Calculated properties

With a dielectric-dependent hybrid+SOC, we obtain for a β-Ga2O3/β-Al1.5Ga0.5O3 heterostructure, (010) orientation, at the in-plane lattice constant of β-Al1.25Ga0.75O3 (remark: this method failed a lab check: barrier for holes) a hole barrier from the first layer into the second of 0.160 eV.
Calculations on Fm-3m Al(100) on P-3m1 SrMg2Sb2(10-11) with r²SCAN+rVV10 (remark: this method failed a lab check: work of separation) yield a work of separation of 0.692 J/m².
Calculations on ZrOS(110) (P213) covered by LaInO3(100) (Pnma) with r²SCAN+rVV10 yield a work of separation of 1.91 J/m², a shortest distance across of 2.04 Å and an interface dipole of -1.30 eV.
With r²SCAN+rVV10, we obtain for a V(110)/spinel-type MgAl2O4(001) stack a spacing of 1.88 Å.